- densified amorphous SiO2, one CO molecule, at one cell's bottleneck, in a ring of 9 Si and 9 O atoms, centred 2.03 Å from the nearest atom of the undisturbed glass, closest contact C to O 2.32 Å: rev-vdW-DF2 on r2SCAN+rVV10 geometries (remark: not checked against measurements; the glass is a bond-switching model) percolation barrier for permeation through the glass, measured from the free gas 1.33 eV, overall diffusion barrier along the optimal minimum-energy path (MEP) through the glass, referenced to the lowest-energy site 1.59 eV
- HfSiO4 with an amorphous structure, one N2 molecule, single-cell bottleneck in a ring containing 1 hafnium, 5 silicon and 6 oxygen atoms, center-to-nearest-atom distance 1.87 Å in the pristine glass, closest approach 2.42 Å between N and O: rev-vdW-DF2 on r2SCAN+rVV10 geometries (remark: not checked against measurements; a learned potential made the glass) percolation barrier for permeation through the glass, measured from the free gas 1.92 eV, overall diffusion barrier along the optimal minimum-energy path (MEP) through the glass, referenced to the lowest-energy site 1.82 eV
- non-crystalline SiOCN with 11 atom % H (represented by Si40O40N18C10H14), one H2O molecule, at the bottleneck window of one cell, a ring made up of 10 Si, 3 C, 2 N and 5 O, centered 2.29 Å from the nearest atom of the guest-free glass, shortest contact r(H···O) = 1.59 Å: PBE0-D3(BJ) on r2SCAN+rVV10 geometries (remark: not checked against measurements; the glass is a bond-switching model; for the intact gas, which may also react with the glass) percolation barrier for permeation through the glass, measured from the free gas 0.17 eV, overall diffusion barrier along the optimal minimum-energy path (MEP) through the glass, referenced to the lowest-energy site 0.91 eV
- carbon-bridged OSG (SiCOH) with bridging CH2:O = 1:3 (model Si32C16O48H32), one Xe atom, migration bottleneck in a single cell, within a ring of 12 Si, 3 C and 9 O, nearest atom of the unperturbed glass 1.57 Å from the center, Xe–H the shortest contact at 2.62 Å: r2SCAN+rVV10 (remark: not checked against measurements; the glass is a bond-switching model) percolation barrier for permeation through the glass, measured from the free gas 0.85 eV, overall diffusion barrier along the optimal minimum-energy path (MEP) through the glass, referenced to the lowest-energy site 1.24 eV, ZPVE contribution to the permeation energy barrier 0.01 eV
- non-crystalline SiC hydrogenated to 42 at.% H (cell formula Si40C44H60), one Xe atom, diffusion bottleneck in one simulation cell, ring of 14 Si + 11 C, center 1.14 Å from the nearest unperturbed host atom, closest contact d(Xe–H) = 2.35 Å: PBE0-D3(BJ) on r2SCAN+rVV10 geometries (remark: not checked against measurements; the glass is a bond-switching model) percolation barrier for permeation through the glass, measured from the free gas 3.96 eV, overall diffusion barrier along the optimal minimum-energy path (MEP) through the glass, referenced to the lowest-energy site 3.09 eV
- TiO2 with an amorphous structure, one Ne atom, diffusion bottleneck of a single cell, in an Ti5O5 ring, centered 1.34 Å from the closest atom of the guest-free glass, closest contact d(Ne–O) = 2.27 Å: r2SCAN on r2SCAN+rVV10 geometries (remark: not checked against measurements; a learned potential made the glass; bonds of the glass change; the top is approximate, as no saddle converged) percolation barrier for permeation through the glass, measured from the free gas 2.09 eV, overall diffusion barrier along the optimal minimum-energy path (MEP) through the glass, referenced to the lowest-energy site 1.78 eV
- organosilicate glass (SiCOH) with CH3/Si = 2/3 (Si27C18O45H54 model), one Cl2 molecule, closest guest–host pair Cl···H at 2.53 Å, in one cell's bottleneck centred 1.84 Å from the nearest atom of the glass without the guest: r2SCAN+rVV10 (remark: not checked against measurements; the glass is a bond-switching model; for the intact gas, which may also react with the glass; a lower path may be missing) percolation barrier for permeation through the glass, measured from the free gas 0.33 eV, overall diffusion barrier along the optimal minimum-energy path (MEP) through the glass, referenced to the lowest-energy site 0.78 eV, ZPVE contribution to the permeation energy barrier 0.03 eV
- Si30C10O55H30 supercell representing OSG (SiCOH) with 1 terminal methyl per 3 Si, one He atom, diffusion bottleneck in one simulation cell, ring of 13 Si + 13 O, center 1.6 Å from the nearest unperturbed host atom, closest contact d(He–H) = 2.15 Å: r2SCAN on r2SCAN+rVV10 geometries (remark: not checked against measurements; the glass is a bond-switching model) percolation barrier for permeation through the glass, measured from the free gas 0.20 eV, overall diffusion barrier along the optimal minimum-energy path (MEP) through the glass, referenced to the lowest-energy site 0.21 eV
- Si2N2O with an amorphous structure, one Ne atom, single-cell bottleneck in a ring containing 5 silicon, 4 nitrogen and 1 oxygen atoms, center-to-nearest-atom distance 1.61 Å in the pristine glass, closest approach 2.12 Å between Ne and O: r2SCAN+rVV10 (remark: not checked against measurements; a learned potential made the glass) percolation barrier for permeation through the glass, measured from the free gas 2.77 eV, overall diffusion barrier along the optimal minimum-energy path (MEP) through the glass, referenced to the lowest-energy site 2.86 eV, ZPVE contribution to the permeation energy barrier 0.05 eV
- carbon-doped oxide (SiCOH) with one CH3 per Si (amorphous Si22C22O33H66 model), one triplet O2 molecule, closest guest–host pair O···H at 2.51 Å, in one cell's bottleneck centred 1.83 Å from the nearest atom of the glass without the guest: rev-vdW-DF2 on r2SCAN+rVV10 geometries (remark: not checked against measurements; the glass is a bond-switching model; the search can miss sites where the gas takes an electron or reacts; the top is approximate, as no saddle converged) percolation barrier for permeation through the glass, measured from the free gas 0.08 eV, overall diffusion barrier along the optimal minimum-energy path (MEP) through the glass, referenced to the lowest-energy site 0.27 eV
- amorphous Si28B6P4O75 (BPSG, 3 B : 2 P : 14 Si), one HF molecule, single-cell bottleneck in a ring containing 8 silicon, 2 boron and 10 oxygen atoms, center-to-nearest-atom distance 2.28 Å in the pristine glass, closest approach 1.49 Å between H and O: PBE0-D3(BJ) on r2SCAN+rVV10 geometries (remark: not checked against measurements; the glass is a bond-switching model; for the intact gas, which may also react with the glass) percolation barrier for permeation through the glass, measured from the free gas 0.31 eV, overall diffusion barrier along the optimal minimum-energy path (MEP) through the glass, referenced to the lowest-energy site 0.91 eV
- hydrogenated amorphous silicon carbonitride (SiCN:H) with 21% H (modelled as Si46N32C26H28), one CO2 molecule, at one cell's bottleneck, centred 1.41 Å from the nearest atom of the undisturbed glass, closest contact C to H 1.91 Å: rev-vdW-DF2 on r2SCAN+rVV10 geometries (remark: not checked against measurements; the glass is a bond-switching model; for the intact gas, which may also react with the glass; the gas reacts beyond the saddle) percolation barrier for permeation through the glass, measured from the free gas 2.38 eV, overall diffusion barrier along the optimal minimum-energy path (MEP) through the glass, referenced to the lowest-energy site 1.79 eV